Simulation summary

Compound & Symmetry & expt. & Theory & Bulk modulus [GPa] \\
\hline
rutile HfO2 & P42/mnm & HfO2 (PbCl2 type, Pnma): bulk modulus 340 GPa & MACE-MPA-0 (machine-learned potential) & 211 \\